First-principles data

Formula, Symmetry, Method, Remark, top zone-centre optical mode [cm⁻¹]
BaAlP2O8, P-3m1, PBEsol, without LO-TO splitting, 1059